Computed values

Q: What does r2SCAN+rVV10 give for GaBr2 (C2/m)?
A: The strong optical absorption onset E_onset at 10 μm⁻¹ is 3.299 eV, the R at 589 nm is 13.79 %, the real part of the complex refractive index at 589 nm is 2.182, the extinction coefficient at 589 nm is 0.000, the real part of the complex refractive index at 193 nm is 2.119 and the extinction coefficient at 193 nm is 0.998.

Task: estimate the r2SCAN result for Fe5Co2Ni (I4/mmm) ((001) in-plane biaxial strain of -2%).
Answer: net magnetization 2.35 μB per atom

Q: What does HSE06+D3 give for Bi2Se2Te (R3m) ((0001) in-plane biaxial strain of +2%)?
A: The unit-cell edge length a is 4.294 Å, the c is 29.40 Å, the ρ is 7.466 g/cm3, the average nearest-neighbor distance is 2.978 Å, the minimum first-shell distance around Se is 2.881 Å and the maximum first-shell Se–neighbour separation r_max is 3.112 Å.
As measured, unstrained Bi2Se2Te (skippenite, R-3m) has a density of 7.94 g/cm³ (calculated from X-ray cell).

Task: estimate the HSE06 result for RhCoNi2Pt2 (P1) (lattice parameters set to RhCoNi2Ag2 values).
Answer: net magnetization 0.97 μB per atom

Task: estimate the r2SCAN result for Mg2CuGaSe4 (I-4) (at 6 GPa).
Answer: harmonic average of the effective mass of holes over crystal directions 0.595 m_0

Q: What does rSCAN give for In4Al2N3As3 (P3m1) (remark: doubtful: it includes the strain energy of another functional's geometry)?
A: The ΔEf is -0.12 eV/atom.

Q: What does MACE-MPA-0 (machine-learned potential) give for ordered PtSi0.25Ge0.75 (Pm) ((100) in-plane biaxial strain of -1%)?
A: The ΔE vs. the undeformed cell is 1.774 meV/atom and the direction-averaged in-plane stress σip (positive for tension) is -1.739 GPa.

Task: estimate the BLYP result for HfIr (P4/mmm).
Answer: volume 18.2 A^3/atom

Q: What does HSE06 give for FeAu4Cu3 (Pmmm) (remark: doubtful: it relaxed to a cell whose proportions differ from the given one's by over 8%)?
A: The calculated VBM–CBM gap is 0.00 eV.

Task: estimate the WC result for FeN (I4/mmm).
Answer: net magnetization 0.00 μB per atom

Task: estimate the WC result for Nb2Au4Cd3 (P-3m1) (lattice parameters set to Zr2Au4Cd3 values).
Answer: electronic DOS in a window of about ±0.2 eV centered on the Fermi energy 0.628 states/eV per atom

Q: What does r2SCAN+rVV10 give for ZnBi2Se4 (R3m) (remark: doubtful: it includes the strain energy of another functional's geometry)?
A: The ΔEf is -0.36 eV/atom.